monoclinic AlCsS2 (#15) was studied in r2SCAN, where its CBM effective mass equals 0.34 m_e.
rhombohedral KLiNaSb (#160) was studied in r2SCAN, where its CBM effective mass equals 0.17 m_e.
Within PBEsol, orthorhombic ordered AlAs0.25Sb0.75 (#38) is found to have a CBM effective mass of 0.11 m_e.
Within PBEsol, rhombohedral BiCs2K2PZn (#160) is found to have a CBM effective mass of 0.23 m_e.
Within r2SCAN+D4, rhombohedral LaNaTe2 (#166) is found to have a CBM effective mass of 0.51 m_e.
orthorhombic Na3S2Se2Ta (#42) was studied in HISS, where its CBM effective mass equals 0.97 m_e.
trigonal B2NP (#156) was studied in GFN1-xTB (tight binding), where its CBM effective mass equals 0.74 m_e.
Within r2SCAN, trigonal F6K2Zr (#162) is found to have a CBM effective mass of 2.36 m_e.